Compound & Space group & Functional & Energy of mixing from Li2PbGeCl6 and Na2PbGeCl6 in the R3 structure [meV/atom] \\
\hline
PbLiNaGeCl$_6$ & No. 146 & HSE06 hybrid DFT & -0.752 \\